Calculated properties

WMo3O12 (Pm) by rVV10 => shortest center-to-vertex distance in the Mo coordination polyhedron 1.688 Å, longest Mo bond length in the first coordination shell 2.165 Å